SiHOC(CF3)(CHC(CF3)(O)) adsorbed on Rh(111) by r2SCAN+rVV10//rev-vdW-DF2 (remark: the same calculation in rev-vdW-DF2 missed its lab check; the slab's lower magnetic state isn't used) => formation energy (against H2O(g), CH4(g), SiH4(g), HF(g) and H2(g)) 6.28 eV
adsorbed CH3CHOH on Mo(110) with preadsorbed F at 10.7 atoms/nm², surface cell area 1.12 nm² by RPBE//rev-vdW-DF2 (remark: the same calculation in rev-vdW-DF2 missed its lab check on clean surfaces; the layer rearranges into a higher form than its reference, and a lower one may exist; the layer has a lower arrangement that the search missed) => formation energy (against CH4(g), H2O(g) and H2(g)) 2.49 eV, change in adsorption energy from the clean surface (positive if weaker) 0.35 eV
hydrogen interstitial in melt-quenched amorphous InGaZnO4 (3 K/ps), mean over sites, EF = E_CBM, vs. ½H2 by HSE06 (relaxed in HSE06) (remark: a learned potential made the glass; not checked against measurements) => formation energy (charge +1) -0.65 eV, formation energy (charge -1, counting only the hydride at -1) 1.15 eV
cyclo[CCCH2CH2CH(O)CH] adsorbed on Ru(0001) by RPBE//rev-vdW-DF2 (remark: the same calculation in rev-vdW-DF2 missed its lab check) => formation energy (against H2O(g), CH4(g) and H2(g)) 7.99 eV
RuH(PF3)4 adsorbed on Ru/Si-terminated CsCl-type RuSi(110) by RPBE//rev-vdW-DF2 (remark: the same calculation in rev-vdW-DF2 missed its lab check; some starts fell apart, so it may be short-lived) => formation energy (against Ru(s), HF(g), PH3(g) and H2(g)) -4.73 eV
N occupying the oxygen site in amorphous 2:1:2 In-Ga-Zn oxide, O position, pre-defect bond distances (Å): 1.94 (Ga), 1.98 (Zn), 1.99 (Zn), 2.22 (In), EC − EF = 0, ref. ½N2 and ½O2 by HSE06 (remark: a learned potential made the glass; not checked against measurements, and a related check on crystals missed; one site in one model; includes a lasting rearrangement of the glass) => formation energy (charge +1) 5.42 eV
SiHOC(CH3)(CHC(CH3)(O)) adsorbed on Si-terminated CoSi2(111) by RPBE//rev-vdW-DF2 (remark: the same calculation in rev-vdW-DF2 missed its lab check) => formation energy (against CH4(g), H2O(g), SiH4(g) and H2(g)) 5.88 eV
interstitial Cl in amorphous In-Zn oxide (In:Zn = 1:1), at a site where it rests at charge -1 as a chloride ion, with Cl bonded to In at 2.41 Å, Zn at 2.61 Å, Zn at 2.80 Å, Fermi level at the conduction band minimum, against ½Cl2 by HSE06 (relaxed in HSE06) (remark: a learned potential made the glass; not checked against measurements; one site in one model) => formation energy (charge -1) -0.91 eV